Computed values

With r2SCAN+U, we obtain for CoY$_2$BaO$_5$ (Pnma, No. 62) a mean Bader charge (Ba) of 1.54 e, a mean Bader charge (Y) of 2.19 e, a mean Bader charge (Co) of 1.26 e and a mean Bader charge (O) of -1.43 e. Calculations on C$_4$H$_{14}$Cl$_2$N$_2$O$_6$Zn (C2/c, No. 15) with r2SCAN+rVV10 yield a mean Bader charge (N) of -1.17 e, a mean Bader charge (H) of 0.43 e, a mean Bader charge (Zn) of 1.25 e, a mean Bader charge (C) of 1.01 e, a mean Bader charge (O) of -1.26 e and a mean Bader charge (Cl) of -0.69 e. Calculations on Zn$_7$Au$_2$Ag$_2$ (C2/m, No. 12) with DFT (r2SCAN) yield a mean Bader charge (Ag) of -0.25 e, a mean Bader charge (Au) of -0.84 e and a mean Bader charge (Zn) of 0.31 e. With DFT (r2SCAN), we obtain for CuRh$_2$Mg$_3$YGd$_2$ (Amm2, No. 38) a mean Bader charge (Gd) of 1.32 e, a mean Bader charge (Y) of 1.54 e, a mean Bader charge (Mg) of 1.32 e, a mean Bader charge (Rh) of -2.63 e and a mean Bader charge (Cu) of -2.89 e. Calculations on Al$_2$MgBa$_2$ (C2/m, No. 12) with DFT (r2SCAN) yield a mean Bader charge (Ba) of 1.06 e, a mean Bader charge (Mg) of 1.05 e and a mean Bader charge (Al) of -1.59 e. Calculations on C$_{28}$H$_{16}$N$_4$O$_2$S$_2$ (P$\bar{1}$, No. 2) with r2SCAN+rVV10 yield a mean Bader charge (C) of 0.20 e, a mean Bader charge (H) of 0.08 e, a mean Bader charge (O) of -1.16 e, a mean Bader charge (N) of -1.25 e and a mean Bader charge (S) of 0.28 e. Calculations on La2RhGe (P21/m) with DFT (r2SCAN) yield a mean Bader charge (La) of 1.33 e, a mean Bader charge (Rh) of -1.43 e and a mean Bader charge (Ge) of -1.23 e. Calculations on IrSb$_2$ (Pnnm, No. 58) with DFT (r2SCAN) yield a mean Bader charge (Ir) of -0.87 e and a mean Bader charge (Sb) of 0.43 e.